Calculated properties

orthorhombic ZrSi [Cmcm, no. 63], random vacancies on the Zr sublattice, 6.2 defects per 100 lattice sites, i.e. 12% of the Zr sublattice
functional: DFT-PBEsol
calculated density: 5.23 g/cc
relative volume difference from the pristine crystal with the same number of sites (uncertain by 0.5 percentage points or more): -0.9 %

wurtzite-type AlN with magnesium substituted on 8.33% and silicon on 8.33% of the cation sites, stress-free, Al₄₀Mg₄Si₄N₄₈ SQS supercell, one configuration
functional: r²SCAN+rVV10
theoretical density: 3.253 g/cc
effective polar phonon frequency perpendicular to c: 664 cm⁻¹
effective polar phonon frequency (∥ c): 613 cm⁻¹

cubic PtAl [P2₁3, no. 198], random vacancies on the Pt sublattice, 6.2 defects per 100 lattice sites, i.e. 12% of the Pt sublattice
functional: DFT-PBEsol
calculated density: 11.6 g/cc
relative volume difference from the pristine crystal with the same number of sites (uncertain by 0.5 percentage points or more): -1.9 %

monoclinic P21/c Hf₀.₅Zr₀.₅O₂ co-doped with Y (12.5%) and Nb (12.5%) on the cation sublattice, stress-free, Hf₁₂Zr₁₂Y₄Nb₄O₆₄ SQS supercell, one configuration
functional: r²SCAN+rVV10
theoretical density: 7.417 g/cc
effective polar optical phonon frequency: 334 cm⁻¹